First-principles data

Compound & Symmetry & System & Theory & Remark & Result \\
\hline
Cr3B4 & No. 71 & -0.8% [001] uniaxial strain & PBEsol & - & DOS within ~0.2 eV of EF 0.651 states/eV per atom; strain energy per atom 0.935 meV per atom; longitudinal stress in uniaxial tension (+) or compression (−) -4.652 GPa \\
HfMo3N4 & C2/m & -2% uniaxial strain along [001] & r²SCAN & - & DOS within ~0.2 eV of EF 0.326 states/eV per atom; strain energy per atom 5.917 meV per atom; longitudinal stress in uniaxial tension (+) or compression (−) -9.057 GPa \\
Pt3Ge & No. 140 & - & OFR2 & doubtful: the average over energy may be far from the value at the Fermi level itself, and can even change the other way & DOS within ~0.2 eV of EF 0.258 states/eV per atom \\
HfGaB4 & No. 71 & - & AM05 & - & DOS within ~0.2 eV of EF 0.185 states/eV per atom \\
A15 Mo3Al & Pm-3n & +0.75% biaxial strain in the (111) plane & r²SCAN & doubtful: the average over energy may be far from the value at the Fermi level itself, and can even change the other way & DOS within ~0.2 eV of EF 0.452 states/eV per atom \\
CrFe2Al & P4/mmm & - & TPSS & - & DOS within ~0.2 eV of EF 1.092 states/eV per atom; Fermi-surface average of vF 1.970 10⁵ m/s \\
Ni5GaAs & No. 123 & same cell size and shape as Ni5MgAs & PBEsol & - & DOS within ~0.2 eV of EF 0.258 states/eV per atom \\
Ta3Nb4 & R3m & on the lattice of Ta3Mo4 & PBEsol & - & DOS within ~0.2 eV of EF 1.295 states/eV per atom \\
MgSc2Ni & P4/mmm & - & PBEsol & - & DOS within ~0.2 eV of EF 0.802 states/eV per atom; Fermi-surface average of vF 3.336 10⁵ m/s \\
NbW2Re4 & I4mm & - & PBEsol & - & DOS within ~0.2 eV of EF 0.838 states/eV per atom \\
NbNi2Al3 & No. 123 & - & HSE06 & - & DOS within ~0.2 eV of EF 0.258 states/eV per atom \\
Y2PdAu3Ga4 & No. 115 & - & PBEsol & - & DOS within ~0.2 eV of EF 0.479 states/eV per atom \\
Co2C & Pnnm & - & MVS & - & DOS within ~0.2 eV of EF 0.942 states/eV per atom \\
NaInAs & No. 12 & +0.5% (001) biaxial strain & PBEsol & - & DOS within ~0.2 eV of EF 0.105 states/eV per atom; strain energy per atom 0.159 meV per atom; mean in-plane stress σ∥ (positive = tensile) 0.250 GPa \\
Y2AuPt3 & No. 99 & same cell size and shape as Y2AuAg3 & HSE12 & doubtful & DOS within ~0.2 eV of EF 0.344 states/eV per atom \\
TiAl6 & No. 12 & - & PBEsol & - & DOS within ~0.2 eV of EF 0.688 states/eV per atom; polycrystalline shear modulus in the Voigt-Reuss-Hill approximation 28.53 GPa; VRH Young's modulus 77.48 GPa; ν_VRH 0.358; longitudinal wave velocity of the polycrystalline aggregate 6.484 km/s; S-wave velocity of the polycrystalline material 3.051 km/s \\